Computed values

Formula; Symmetry; System; Theory; Remark; Result
ordered Si0.5Ge0.5C; #8; -; r2SCAN meta-GGA; -; atomic volume 11 Å³/atom
CaSn2O3; #62; N_O center (site 2 of 2), N doping level: 8.33%; rVV10; -; "total magnetization of the cell 1 μB; largest local magnetic moment (spin contribution) 0.443 μB"
Zr3Pd2Al; #123; Ta_Zr center (next to 4 Al, 4 Pd and 4 Zr), sublattice concentration 1/12; HSE03; -; DOS near EF (about ±0.4 eV) 0.763 states/eV per atom
Hf5Ru6Sn; #71; v_Ru (q = 0) center (14-fold site), supercell size: 24 atoms, reference: pure elements; DFT (PBEsol); -; defect formation enthalpy ΔHf 1.9 eV
Zr2Ti3RuN6; #12; -; r2SCAN meta-GGA; -; shortest nearest-neighbor distance 2.050 Å
ordered Hf0.125Ti1.875ZnN; #156; -; OFR2; -; DOS near EF (about ±0.4 eV) 0.517 states/eV per atom
Sr7In3O2; #10; Zn_In center (next to 2 In and 10 Sr), sublattice concentration 1/6; r2SCAN meta-GGA; -; "length of lattice vector a 5.186 Å; b lattice parameter 5.161 Å; c lattice constant 13.06 Å; average distance from the impurity site to the 12 nearest atoms 3.601 Å; relative change in volume per atom -0.270 %"
Rh5CoAl4; #123; -; PET-OMat-S (machine-learned potential); -; lowest optical phonon frequency at Γ (imaginary shown as negative) 75.10 cm-1
CeSF; #129; -; PBEsol+SOC; -; magnetic moment per atom 0.3 μB per atom
rock-salt KH; -; Rb substituting for K, 1 in 16; DFT-LDA; doubtful: it includes the strain energy of another functional's geometry; ΔE_sub 0.1 eV
Pd6Ag5Bi; #65; -; r²SCAN+rVV10; -; calculated band gap 0.0 eV
ScZrZn2; #123; -; r²SCAN+SOC; -; ΔEf -0.4 eV per atom
Ca3Pd4Al4; #121; Zn_Pd center, sublattice concentration 1/12; r²SCAN+rVV10; -; ΔE_sub 1.2 eV
ordered Mg2.5Cd0.5Ga; #38; -; DFT (PBEsol); -; calculated band gap 0.0 eV
δ-WN; P-6m2; Ru substituting for W, 1 in 18; r2SCAN meta-GGA; -; ΔE_sub -0.2 eV
Ti6NbBi; #38; Pb_Bi center, sublattice concentration 1/4; DFT (PBEsol); -; ΔE_sub 0.2 eV
Sr2Bi2O5; #62; Cd_Bi center (site 2 of 2), sublattice concentration 1/8; HSE03; -; "calculated widest gap in the density of states around EF 1.852 eV; calculated energy gap between occupied and unoccupied states 0.495 eV; total magnetization of the cell 1 μB; largest local magnetic moment (spin contribution) 0.476 μB"
Pd8Ge; I4/mmm; neutral Pd vacancy (next to 2 Ge and 10 Pd), 27-atom cell; HSE06 hybrid DFT; -; DOS near EF (about ±0.4 eV) 0.720 states/eV per atom
Co2PtPd(100) surface; #129; t_film = 4.0 Å; DFT (PBEsol); -; "nearest-neighbor distance averaged over all atoms 2.414 Å; film thickness (nucleus to nucleus) 3.476 Å; shortest nearest-neighbor distance 2.052 Å"
ordered Ta0.25Nb0.75As0.125P0.875; #38; v_Nb (q = 0) center (site 4 of 4), supercell size: 32 atoms, reference: pure elements; PET-MAD-S 1.6 (machine-learned potential); -; defect formation enthalpy ΔHf 2.9 eV
Rb2HfCl6; -; (10-11)-oriented film, approx. thickness: 12 Å, orientation: {111} (parent cubic basis); HSE12; -; calculated Eg^dir 6.005 eV
PbZnTe2; -; two-dimensional (2D) nanosheet; HISS; -; "calculated widest gap in the density of states around EF 2.105 eV; calculated energy gap between occupied and unoccupied states 2.105 eV"
CsZnInCl6; #149; -; r²SCAN+SOC; doubtful; hole effective mass (harmonic mean over directions) 7.156 m0
KAuCl2(100) surface; #12; t_film = 8.1 Å; r2SCAN meta-GGA; -; surface energy per unit area 0.1 J m⁻²
MgLaRhGe2; I-4m2; (100) surface, 6.2 Å film; DFT (PBEsol); -; DOS near EF (about ±0.2 eV) 0.727 states/eV per atom
Mg3NiAu2; #123; -; r2SCAN meta-GGA; -; DOS near EF (about ±0.4 eV) 0.362 states/eV per atom
TlMnVCl6(11-20) surface; #149; t_film = 6.3 Å; r2SCAN meta-GGA; -; largest local magnetic moment (spin contribution) 4.409 μB
Ga2PBi; I-42d; neutral P vacancy, 32-atom cell, from the pure elements; PET-MAD-S 1.6+D3(BJ) (machine-learned potential); -; defect formation enthalpy ΔHf 3.0 eV
GeSi5; P2/c; (001) surface, 12.3 Å film, hydrogen-capped; HSE06 hybrid DFT; -; calculated Eg^dir 1.722 eV
Pb4SnSe5(100) surface; #12; t_film = 12.4 Å; HSE12; -; calculated Eg^dir 1.361 eV
K2MnI5; I4mm; (100) surface, 4.2 Å film; r2SCAN meta-GGA; -; VBM depth below vacuum 6.0 eV
WNiSi; -; (001)-oriented film, approximately 10 Å thick, indexed in the ordered unit cell, with Co on the outermost W sites; DFT (PBEsol); -; "DOS near EF (about ±0.2 eV) 0.818 states/eV per atom; spin polarization P close to the Fermi level -3.43 %; largest local magnetic moment (spin contribution) 0.785 μB"